DFT results

F7 Ge1 Lu1 (P6_3/m) / r2SCAN / computed VBM–CBM gap: 6.58 eV
Al2 Li2 Se1 Te3 (C2) / HSE06 / computed VBM–CBM gap: 3.13 eV